DFT results

AlCl3 on α-quartz SiO2(0001) with 9.7 geminal silanols per nm², adsorbed as the whole molecule, 0.70 per square nanometre by RPBE-D3//r2SCAN+rVV10 (remark: the same calculation in r2SCAN+rVV10 missed its lab check; counts from the monomer, though the vapour can be largely dimers) -> E<sub>slab</sub>+ads − E<sub>slab</sub> − E<sub>ads</sub>,free -1.34 eV
baddeleyite-type HfO<sub>2</sub>, Te replacing O, in its lowest form at each charge by HSE06 hybrid DFT (remark: not checked against measurements) -> lowest principal value of the elastic dipole tensor for q = +2, E<sub>F</sub> = E<sub>VBM</sub> (positive = expansive) 14.8 eV, intermediate principal double-force moment of the defect (elastic dipole, positive = expansive), charge +2, Fermi level at the top of the valence band 21.1 eV, maximum eigenvalue of the elastic dipole tensor P<sub>ij</sub> for q = +2 and E<sub>F</sub> = E<sub>VBM</sub> (positive = expansive) 30.9 eV
beta-Si<sub>3</sub>N<sub>4</sub> (P6<sub>3</sub>/m), C–Hf complex (C<sub>Si</sub>–Hf<sub>Si</sub>), charge +1, C1 symmetry by r2SCAN meta-GGA -> mean C–N distance (defect C to 3 N neighbours) 1.372 Å, net spin magnetic moment 1 μB
wurtzite GaN with 12.5% Sr and 12.5% Sn on the cation sublattice, stress-free, one quasi-random Ga36Sr6Sn6N48 cell by DFT-LDA (remark: not checked against measurements; the gap is narrow, which makes responses unsure) -> square of the thickness-mode electromechanical coupling factor k<sub>t</sub> 2.1 %
TaN (P-6m2), Al randomly substituted for Ta, 2.9 per 100 lattice sites, or 6% of the Ta sites by r2SCAN on PBEsol geometries -> rough proportion of the projected density of states (PDOS) at the Fermi energy due to tantalum 88 %, rough proportion of the projected density of states (PDOS) at the Fermi energy due to nitrogen 10 %, rough proportion of the projected density of states (PDOS) at the Fermi energy due to aluminum 1 %
Ruddlesden-Popper Sr<sub>2</sub>TiO<sub>4</sub> supercell (4 f.u.) in which Pb replaces 1 of the Sr atoms, stress-free, space group Cm, the ideal Ruddlesden-Popper cell's axes a ≤ b by DFT-LDA (remark: not checked against measurements) -> unit-cell edge length a 3.837 Å, length of lattice vector b 3.841 Å, unit-cell dimension c 12.423 Å, V per formula unit 91.54 Å3, mean bridging-anion bond angle between neighbouring octahedra 178.0 degrees, max. cell-angle deviation from 90° 0.4 degrees
NH<sub>3</sub>_ad → NH<sub>2</sub>_ad + H_ad on Al-terminated γ-TiAl (110) by optB88-vdW//rev-vdW-DF2 (remark: the same calculation in rev-vdW-DF2 missed its lab check) -> activation barrier relative to the adsorbed reactant 0.91 eV, transition-state energy referenced to the vapour-phase reactant 0.03 eV
non-crystalline Ga-Zn oxide of metal composition Ga:Zn = 1:1, nearest metal to an H on metal at an O vacancy holding one H (charge +1) by LAK ΔSCF on r2SCAN geometries (remark: not checked against measurements; a learned potential made the glass; some sites include a lasting rearrangement of the glass) -> 1-sigma scatter of the Zn 2p core-electron binding energy shift (ΔCEBE) across 4 sites where the atom concerned is zinc 0.14 eV
gaseous TaCl(OEt), name: chloro(ethoxo)tantalum by ωB97M-V//ωB97X-D3(BJ) (remark: a ground state's spin is unsure; spin-contaminated) -> positive-ion energy change on relaxing from the neutral's geometry -0.36 eV, energy change of the anion on relaxation from the neutral geometry -0.07 eV
bare Mo(110), bis(ethylcyclopentadienyl)ruthenium adsorbed on a full inhibitor layer of butanal (bound by butanal → C4H7O* + ½ H2; 5.9 per nm²), less one molecule per cell,, 1.54 nm² cell by r2SCAN+rVV10 -> shortest intermolecular H···H contact (molecule to inhibitor) 2.15 Å, precursor Ru height above the top non-hydrogen atom of the undisturbed layer 1.8 Å, net Bader charge on the adsorbed molecule 0.01 e
F occupying the oxygen site in a-InGaZnO<sub>4</sub> cooled from the melt at 3 K/ps, at an O site originally bonded to Ga at 1.82 Å, Zn at 1.91 Å, In at 2.07 Å by DD-PBE0 (remark: a learned potential made the glass; not checked against measurements; one site in one model; the ion has left its site, so it's more like an interstitial near a neutral vacancy; includes a lasting rearrangement of the glass) -> (1+/1−) charge transition level below the CBM -0.07 eV
free-standing Hf<sub>0.5</sub>Zr<sub>0.5</sub>O<sub>2</sub> slab (parent phase: monoclinic P21/c, orientation: (110), cation layers: 12), Hf and Zr in alternate planes, bare by r2SCAN+rVV10 (remark: not checked against measurements) -> bond length averaged over cation layer 1 counting inward from the surface with the higher vacuum level E<sub>vac</sub> 2.070 Å, bond length averaged over cation layer 2 counting inward from the surface with the higher vacuum level E<sub>vac</sub> 2.129 Å, bond length averaged over cation layer 3 counting inward from the surface with the higher vacuum level E<sub>vac</sub> 2.126 Å, bond length averaged over cation layer 4 counting inward from the surface with the higher vacuum level E<sub>vac</sub> 2.132 Å, bond length averaged over cation layer 5 counting inward from the surface with the higher vacuum level E<sub>vac</sub> 2.133 Å, bond length averaged over cation layer 6 counting inward from the surface with the higher vacuum level E<sub>vac</sub> 2.133 Å